First-principles data

Task: estimate the r²SCAN result for AgZn₂GaO₄ (I4̄2m).
Answer: ab-plane hole mass 2.8 m_e and mh* along c 10 m_e

Q: What does r2SCAN+U give for NiFe(PO₄)₂ (R3)?
A: The ab-plane hole mass is 12 m_e.

Q: What does r2SCAN+rVV10 give for Rb₂KAg₃Bi₂ (R3̄m)?
A: The ab-plane hole mass is 1.1 m_e and the mh* along c is 0.62 m_e.

Q: What does r2SCAN+rVV10 give for Na₂TlRuCl₈ (P2/m)?
A: The hole mass mh at 4 degrees from [101] is 6.8 m_e and the hole mass mh at 7 degrees from [101̄] is 21 m_e.

Task: estimate the r2SCAN+U result for KCr₅O₈ (C2/m).
Answer: hole effective mass along the b axis 4.6 m_e, mh* (6° from c*) 5.2 m_e and valence-band hole effective mass at an angle of 6° to a 11 m_e

Q: What does r²SCAN give for Y₂Cu₂O₅ (Pnma)?
A: The hole effective mass along a is 2.3 m_e, the hole effective mass along the b axis is 22 m_e and the mh* along c is 47 m_e.

Task: estimate the r2SCAN+U result for perovskite ytterbium chromite.
Answer: hole effective mass along a 3.3 m_e, hole effective mass along the b axis 4.1 m_e and mh* along c 5.1 m_e

Task: estimate the r²SCAN result for Rb₃NaAg₂H₆ (P3̄m1).
Answer: ab-plane hole mass 1.1 m_e and mh* along c 7.3 m_e

Task: estimate the r2SCAN+rVV10 result for Cs2HfCl4F2 (C2/m).
Answer: effective mass of holes along c* 1.5 m_e and hole effective mass along the b axis 1.6 m_e

Task: estimate the r2SCAN+rVV10 result for C₈H₁₀N₂ (P2₁/c).
Answer: mh* (6° from c*) 1.1 m_e, valence-band hole effective mass at an angle of 6° to a 1.7 m_e and hole effective mass along the b axis 5.2 m_e

Task: estimate the r2SCAN+rVV10 result for HfF4·3H2O (P21/c).
Answer: hole mass mh at 18 degrees from [101] 16 m_e, hole effective mass along the b axis 21 m_e and hole mass mh at 10 degrees from [101̄] 45 m_e

Q: What does r2SCAN+rVV10 give for CsHfS₃ (C2/c)?
A: The effective mass of holes along c* is 4.2 m_e, the hole effective mass along a is 23 m_e and the hole effective mass along the b axis is 33 m_e.

Q: What does r²SCAN give for YCuMgSe₃ (Cmcm)?
A: The mh* along c is 0.40 m_e, the hole effective mass along a is 0.99 m_e and the hole effective mass along the b axis is 1.8 m_e.

Task: estimate the r²SCAN result for BaPdO₃ (R3̄m).
Answer: ab-plane hole mass 2.3 m_e and mh* along c 4.6 m_e

Task: estimate the r²SCAN result for Na₂PaTaN₄ (P2/m).
Answer: hole effective mass along a 0.34 m_e, hole effective mass along the b axis 0.66 m_e and effective mass of holes along c* 5.6 m_e

Task: estimate the r2SCAN+rVV10 result for Rb₃Cd₂Br₃Cl₄ (Immm).
Answer: hole effective mass along the b axis 0.68 m_e and hole effective mass along a 22 m_e

Task: estimate the r2SCAN+rVV10 result for K₃LaEr₂S₆ (C2/m).
Answer: hole effective mass along the b axis 0.76 m_e, hole effective mass along a 0.76 m_e and effective mass of holes along c* 3.9 m_e

Q: What does r²SCAN give for MgGe₂O₅ (P1̄)?
A: The mh* (25° from c*) is 3.1 m_e, the m* of holes at 19° from the normal to (100) is 3.7 m_e and the mh* (28° from b) is 8.7 m_e.

Task: estimate the r2SCAN+U result for BaTi2(P2O7)2 (C2/c).
Answer: hole effective mass along the b axis 3.9 m_e, hole effective mass at 4° from the c axis 6.8 m_e and m* of holes at 4° from the normal to (100) 16 m_e

Task: estimate the r2SCAN+rVV10 result for CsTb₂Ag₃Te₅ (Cmcm).
Answer: hole effective mass along a 0.18 m_e, mh* along c 0.60 m_e and hole effective mass along the b axis 1.4 m_e

Q: What does r2SCAN+rVV10 give for PtGe₂Te₂S₂ (C2/m)?
A: The hole mass mh at 3 degrees from [101] is 0.22 m_e, the hole effective mass along the b axis is 1.2 m_e and the hole mass mh at 13 degrees from [101̄] is 2.0 m_e.

Task: estimate the r2SCAN+U result for nickel ultraphosphate (NiP₄O₁₁) (P2₁/c).
Answer: hole effective mass along a 2.2 m_e

Task: estimate the r2SCAN+U result for β-CsCoO₂.
Answer: hole effective mass along a 2.8 m_e and mh* along c 9.3 m_e

Q: What does r2SCAN+U give for MgCr₂Ge₄O₁₂ (C2)?
A: The hole effective mass along the b axis is 6.2 m_e, the hole effective mass at 5° from the c axis is 7.9 m_e and the m* of holes at 5° from the normal to (100) is 27 m_e.

Q: What does r²SCAN give for Mg₃PtO₂(BO₃)₂ (C2/m)?
A: The hole effective mass along the b axis is 1.7 m_e and the mh* along c is 2.0 m_e.

Q: What does r2SCAN+U+rVV10 give for manganese tribromide (MnBr₃) (P1̄)?
A: The hole mass mh at 8 degrees from [11̄0] is 2.1 m_e, the hole mass mh at 20 degrees from [111̄] is 6.7 m_e and the hole mass mh at 10 degrees from [111] is 12 m_e.

Q: What does r2SCAN+rVV10 give for NaIn₅Br₆ (C2/m)?
A: The hole effective mass along the b axis is 0.29 m_e, the hole mass mh at 4 degrees from [101̄] is 0.34 m_e and the hole mass mh at 6 degrees from [101] is 0.86 m_e.

Task: estimate the r2SCAN+rVV10 result for C3H6ClN3 (P21/c).
Answer: hole mass mh at 14 degrees from [101] 4.8 m_e, hole mass mh at 12 degrees from [101̄] 7.6 m_e and hole effective mass along the b axis 9.3 m_e

Q: What does r²SCAN give for KPH₂S₄ (I222)?
A: The hole effective mass along a is 0.63 m_e, the hole effective mass along the b axis is 2.0 m_e and the mh* along c is 3.8 m_e.

Task: estimate the r2SCAN+rVV10 result for CsTlPdBr₄ (Pmmm).
Answer: hole effective mass along the b axis 1.6 m_e, hole effective mass along a 3.4 m_e and mh* along c 8.1 m_e

Q: What does r2SCAN+rVV10 give for K2BeSnCl6 (R3)?
A: The ab-plane hole mass is 19 m_e and the mh* along c is 3.5 m_e.

Task: estimate the r²SCAN result for SrLaReN₄ (P2₁/m).
Answer: hole effective mass along the b axis 7.0 m_e, hole effective mass at 12° from the c axis 7.2 m_e and m* of holes at 12° from the normal to (100) 9.8 m_e